formula	space group	method	principal component of the electric field gradient at the tantalum site [×10²¹ V/m²]	Ta-site field-gradient asymmetry parameter	abs(CQ) for Ta [MHz]	frequency of the uppermost Ta NQR line [MHz]	principal component of the electric field gradient at the rhodium site [×10²¹ V/m²]	Rh-site field-gradient asymmetry parameter
TaRhCu	Imm2	r2SCAN	-2.47	0.18	190	40.5	5.78	0.39